DFT (r2SCAN) gives Ni interstitial at the P-core 30° Shockley partial dislocation in indium(III) phosphide (InP) (space group #216) (Burgers vector 1/6⟨112⟩, line along ⟨110⟩, glide plane (111), core structure: glide set, with its core atoms paired along the line, one defect per 16.7 Å of line) (remark: not checked against measurements; includes the potential of a charged line, which depends on the cell) a 0/-1 charge-state transition energy at the dislocation core, referenced to the bulk valence band edge of 0.69 eV.

HSE06 on r²SCAN geometries gives Ga-site Ni at the 90° P-core Shockley partial in gallium(III) phosphide (GaP) (space group #216) (Burgers vector 1/6⟨112⟩, line along ⟨110⟩, glide plane (111), core structure: glide set, with the double-period reconstruction, one defect per 15.4 Å of line) (remark: not checked against measurements; includes the potential of a charged line, which depends on the cell) a -1/-2 charge-state transition energy at the dislocation core, referenced to the bulk valence band edge of 0.83 eV.

DFT (r2SCAN) predicts that S dopant on the Si lattice site at the Shockley partial with 90° between its line and Burgers vector in elemental silicon (Si) (space group #227) (Burgers vector 1/6⟨112⟩, line along ⟨110⟩, glide plane (111), core structure: glide set, with the single-period reconstruction, one defect per 15.4 Å of line) (remark: not checked against measurements) has a +1/0 charge-state transition energy at the dislocation core, referenced to the bulk valence band edge of 0.18 eV, an ε(+2/+1) − E_VBM in the bulk of 0.23 eV and an ε(+1/0) − E_VBM in the bulk of 0.58 eV.

DFT (r2SCAN) gives S on C's site at the 30° Shockley partial in C (space group Fd-3m) (Burgers vector 1/6⟨112⟩, line along ⟨110⟩, glide plane (111), core structure: glide set, with its core atoms paired along the line, one defect per 10.1 Å of line) (remark: not checked against measurements) a +2/+1 charge-state transition energy at the dislocation core, referenced to the bulk valence band edge of 0.17 eV, a +1/0 charge-state transition energy at the dislocation core, referenced to the bulk valence band edge of 1.31 eV, a 0/-1 charge-state transition energy at the dislocation core, referenced to the bulk valence band edge of 3.93 eV, an ε(+2/+1) − E_VBM in the bulk of 1.87 eV and an ε(+1/0) − E_VBM in the bulk of 3.18 eV.